When an O atom (neighbours Ga at 1.83 Å (which has 4 O), Ga at 1.87 Å (4 O), In at 2.17 Å (6 O)) in amorphous-phase InGaZnO4 (quenched sample no. 7, free of defects) is calculated with r²SCAN ΔSCF (remark: not checked against measurements; a learned potential made the glass), the O 1s core-level shift (CLS) from the mean O binding energy in the pristine film is 0.04 eV.